Calculated properties

initially bare GaAs(110), after adsorbing 2.2 HF per nm², removal of one surface atom as AsF3(g), 1.35 nm² cell by HSE06//r2SCAN+rVV10 (remark: not checked against measurements; an upper bound) → removal energy (at the easiest site found, with any ligands taken from the surface) 4.47 eV